DFT-PBEsol predicts that the (010) facet of Cd₄ZnSe₂Te₃ (Imm2, #44) (thickness t = 4.4 Å) has a γ_surf of 0.26 J m⁻².

r2SCAN-L predicts that the (001) facet of Ti₂Au intermetallic (I4/mmm, #139) (thickness t = 5.6 Å) has a γ_surf of 2.81 J m⁻².

DFT-PBEsol gives the (010) surface of Na2ZrSe3 (C2/m) (17.9 Å film) a γ_surf of 0.73 J m⁻².

DFT-HSE06 predicts that the (100) facet of La₂Fe₂O₃S₂ (I4/mmm, #139) (thickness t = 3.9 Å) (remark: doubtful: it includes the strain energy of another functional's geometry) has a γ_surf of 0.74 J m⁻².

rSCAN gives the (10-10) facet of Al₃AsSb₂ (P6₃mc, #186) (thickness t = 7.3 Å) (remark: doubtful: it includes the strain energy of another functional's geometry) a γ_surf of 0.56 J m⁻².

PET-MAD-S 1.6 (machine-learned potential) gives the (100) facet of rubidium calcium chloride RbCaCl₃ (P4/mbm, #127) (thickness t = 3.7 Å) a γ_surf of 0.32 J m⁻².

PET-OMat-S (machine-learned potential) predicts that the (010) facet of Ba₄Sr₂Ca₃ intermetallic (C2/m, #12) (thickness t = 7.0 Å) has a γ_surf of 0.30 J m⁻².

DFT-HSE06 predicts that the (10-10) facet of YIrBi intermetallic (P-62m, #189) (thickness t = 6.6 Å) (remark: doubtful: it includes the strain energy of another functional's geometry) has a γ_surf of 1.09 J m⁻².

PET-OMAD-S (machine-learned potential) gives the (100) surface of Ta3WMo2 (Cmmm) (11.5 Å film) a γ_surf of 2.83 J m⁻².

DFT-PBEsol predicts that the (100) surface of Ru3Ir (Pmmn) (6.4 Å film) has a γ_surf of 2.99 J m⁻².

DFT-PBEsol gives the (11-20) surface of RbBiF6 (R-3) (3.9 Å film) a γ_surf of 0.08 J m⁻².

r2SCAN+D3(BJ) gives the (101) facet of CaSc₄Zn₅ intermetallic (P4/mmm, #123) (thickness t = 9.9 Å) a γ_surf of 1.73 J m⁻².

optB88-vdW predicts that the (10-10) facet of Mg₂RuGa intermetallic (P6₃/mmc, #194) (thickness t = 7.5 Å) (remark: doubtful: it includes the strain energy of another functional's geometry) has a γ_surf of 1.52 J m⁻².

DFT-HSE06 predicts that the (110) surface of NH4At (P-43m) (6.2 Å film) has a γ_surf of 0.11 J m⁻².

DFT (LDA) predicts that the (110) facet of MnRuNiAl intermetallic (F-43m, #216) (thickness t = 8.2 Å) (remark: doubtful: it includes the strain energy of another functional's geometry) has a γ_surf of 2.66 J m⁻².

DFT-PBEsol gives the (100) surface of TiW3N4 (Imm2) (7.1 Å film) a γ_surf of 2.67 J m⁻².

DFT-PBEsol gives the (010) facet of TiNb₂Mo₃ intermetallic (Cmm2, #35) (thickness t = 4.5 Å) a γ_surf of 2.64 J m⁻².

DFT-HSE06 predicts that the (101) facet of MnAu₄Ag intermetallic (P4/mmm, #123) (thickness t = 9.4 Å) (remark: not the ground state; doubtful: it includes the strain energy of another functional's geometry) has a γ_surf of 1.14 J m⁻².

MEAM (force field) gives the (0001) surface of Ir (R-3m) (13.3 Å film) a γ_surf of 2.75 J m⁻².

DFT-HSE06 predicts that the (110) facet of CaIn₂SnBi₂ intermetallic (Pmc2₁, #26) (thickness t = 8.6 Å) (remark: doubtful: it includes the strain energy of another functional's geometry) has a γ_surf of 0.32 J m⁻².

WC predicts that the (110) facet of lanthanum yttrium sulfide LaYS₃ (P2₁/m, #11) (thickness t = 10.6 Å) (remark: doubtful: it includes the strain energy of another functional's geometry) has a γ_surf of 0.75 J m⁻².

DFT-PBEsol predicts that the (100) facet of LaAgCu intermetallic (C2/m, #12) (thickness t = 8.1 Å) has a γ_surf of 1.26 J m⁻².

DFT-HSE06 predicts that the (010) facet of gold gallium selenide AuGaSe₂ (Pna2₁, #33) (thickness t = 12.8 Å) has a γ_surf of 0.12 J m⁻².

PBEsol+D3(BJ) gives the (100) surface of Mg2Cd3Te5 (I-4m2) (6.9 Å film) (remark: doubtful: it includes the strain energy of another functional's geometry) a γ_surf of 0.56 J m⁻².

BLYP predicts that the (11-20) facet of palladium nickel fluoride PdNiF₂ (R-3m, #166) (thickness t = 8.6 Å) (remark: doubtful: it includes the strain energy of another functional's geometry) has a γ_surf of 0.41 J m⁻².

PET-MAD-S 1.6 (machine-learned potential) gives the (100) surface of Rb2NiAs2 (Cmcm) (6.8 Å film) a γ_surf of 0.26 J m⁻².

HSEsol gives the (100) facet of indium aluminum sulfide InAlS₂ (C2, #5) (thickness t = 15.0 Å) (remark: doubtful: it includes the strain energy of another functional's geometry) a γ_surf of 0.08 J m⁻².

r2SCAN+SOC gives the (110) surface of Ag4Cu (Pmmm) (9.1 Å film) (remark: doubtful: it includes the strain energy of another functional's geometry) a γ_surf of 0.99 J m⁻².

SevenNet-l3i5 (machine-learned potential) predicts that the (100) facet of Mn₃Ga₂Al₂ intermetallic (C2/m, #12) (thickness t = 4.0 Å) has a γ_surf of 1.26 J m⁻².

DFT-HSE06 gives the (11-20) facet of In₃GaP₂Sb₂ (R3m, #160) (thickness t = 10.8 Å) (remark: doubtful: it includes the strain energy of another functional's geometry) a γ_surf of 0.48 J m⁻².

DFT-PBEsol gives the (100) facet of Ga₃NPSb (Imm2, #44) (thickness t = 7.3 Å) a γ_surf of 0.49 J m⁻².

DFT-PBEsol gives the (110) surface of Mg2TiAu3 (P4/mmm) (6.7 Å film) a γ_surf of 1.17 J m⁻².